Calculated properties

| Crystal | Space group | Functional | Result |
|---|---|---|---|
| trigonal ScHf2N3 | P-3m1, trigonal | isotropic Eliashberg theory in PBEsol | superconducting transition temperature from isotropic Eliashberg theory 2.7 K |
| Fe13Sn2 | P-1 | r²SCAN | plasma frequency anisotropy ω_p,mid/ω_p,max along the principal axes 0.98; flat-surface solar absorptance 38 %; visible light transmission (VLT) at 200 nm film thickness 0.00 %; LSPR quality factor −ε′/ε″ (λ = 555 nm) 0.13; spectral reflectance at 555 nm 53 %; polarization-dependent reflectance difference (555 nm) 2 points |
| orthorhombic BaZnS2 | Pnma, orthorhombic | strained cells' levels (r2SCAN, without spin-orbit coupling) | hole deformation potential 3.4 eV |
| monoclinic Ti2Si2O7 | C2/m, monoclinic | HSE06, of the electrons alone, at long wavelengths | birefringence Δn 0.071; refractive index (RI) 1.844 |
| tetragonal spinel CoMn2O4 | - | HSE06 with independent particles, at long wavelengths | HSE06 independent-particle birefringence in the long-wavelength limit 0.274; static refractive index (HSE06, independent-particle approximation) 2.09 |
| Hg2ZnS3 | Cmc21 | PBEsol, with HSE06's band energies | relative contribution of acoustic phonons to the resistivity for conduction electrons, to the nearest 5 per cent 0.00 %; electron momentum scattering time 70 fs; best-axis electron mobility from a full-matrix-element calculation 1000 cm² V⁻¹ s⁻¹; absolute value of the Seebeck coefficient S at n = 10¹⁸ cm⁻³ (n-type, same model) 200 uV/K; HSE06 electron DOS effective mass 0.12 m_0; electron mobility weighted by the density-of-states effective mass to the power 3/2 39 cm² V⁻¹ s⁻¹ |
| triclinic MnTaO4 | P-1, triclinic | HSE06 | theoretical direct band gap 3.03 eV; theoretical SOC-corrected band gap 2.99 eV |
| hexagonal CaY4Si3O13 | P6_3, hexagonal | HSE06 | theoretical direct band gap 6.44 eV; theoretical SOC-corrected band gap 6.44 eV |